Simulation summary

Y2CuFeO6 (P21/c)
functional: r2SCAN+U shifted to the HSE06 gap
refractive index at long wavelengths: 2.70
electronic permittivity: 7.31
refractive index at 589 nm: 3.85
birefringence at long wavelengths: 0.121
birefringence at 589 nm: 1.137
onset of direct absorption at 1 per μm: 1.87 eV

Cs2Zr7CCl18 (R-3, rhombohedral)
functional: r2SCAN+rVV10
electron effective mass: 22.00 m_e

HfZrSbAs (P-3m1)
functional: r2SCAN
electrons per atom (filled shells, Hf 5d): 3.2
band centre from the Fermi level (filled shells, Hf 5d): -3.04 eV
electrons per atom (filled shells, Zr 4d): 3.2
band centre from the Fermi level (filled shells, Zr 4d): -2.77 eV
electrons per atom (filled shells, Sb 5s): 1.5
band centre from the Fermi level (filled shells, Sb 5s): -9.97 eV

intermetallic TaNi6Al (P4/mmm, tetragonal)
functional: r2SCAN
formation energy: -0.41 eV/atom

nickel iridium germanide Ni2IrGe (P4/mmm, tetragonal)
functional: r2SCAN
site moments (Ni): 0.45 μB
site moments (Ir): 0.10 μB

rubidium barium chromium chloride RbBaCrCl6 (P-31c, trigonal)
functional: r2SCAN+U+rVV10
field gradient Vzz (Rb): 1.82 ×10²¹ V/m²
field gradient's asymmetry (Rb): 0.00
quadrupole coupling size (Rb): 5.87 MHz
highest NQR line (Rb): 2.93 MHz
field gradient Vzz (Ba): 9.76 ×10²¹ V/m²
field gradient's asymmetry (Ba): 0.00

intermetallic Ti5RhIr6 (Immm, orthorhombic)
functional: r2SCAN
formation energy: -0.90 eV/atom

intermetallic Ba2Rh2In (C2/c, monoclinic)
functional: r2SCAN
mean Bader basin volume (Ba): 27.3 Å³
mean Bader basin volume (Rh): 26.8 Å³
mean Bader basin volume (In): 26.5 Å³

La4SnCBi (Cmcm, orthorhombic)
functional: r2SCAN
states at Fermi level with spin-orbit coupling: 0.51 per eV per atom

platinum gallium antimonide Pt3Ga2Sb (Cmcm, orthorhombic)
functional: r2SCAN
nearest neighbours (Pt–Ga): 2.57 Å
nearest neighbours (Pt–Sb): 2.66 Å

FeCH3PO3·H2O (P21)
functional: r2SCAN+rVV10
gap slope with pressure: -16.0 meV/GPa
computed gap slope with log volume: 0.31 eV
computed least direct gap slope with log volume: 0.40 eV
log moment slope with log volume: 0.01
hydrostatic bulk modulus: 19.5 GPa

CrZrO4 (P1)
functional: r2SCAN+U
formation energy: -2.88 eV/atom